crystal	functional	remark	ΔHf(q = 0), W-rich, Se referenced to its elemental solid [eV]	ΔHf(q = 0), S-rich, Se referenced to its elemental solid [eV]
free-standing monolayer 2H-WS₂ with Se replacing S next to a vacancy of S in the opposite S plane	HSE06	a lower bound, as the guest's own compounds aren't counted; not checked against measurements	0.78	3.52